Simulation summary

compound	system	functional	remark	C_Q(⁷¹Ga) [MHz]
amorphous InGaZnO4 cooled from the melt at 270 K/ps	Ga atom (bonded to 4 O; 3.53 Å from the defect) at an O vacancy (charge +2; the missing O was bonded to 2 In, 1 Ga and 1 Zn; nearest metals In at 2.3 Å, Zn at 2.5 Å, In at 3.0 Å, Ga at 3.3 Å and Ga at 3.4 Å)	LAK on r²SCAN geometries	such values missed their lab check; a learned potential made the glass; includes a lasting rearrangement of the glass	13.8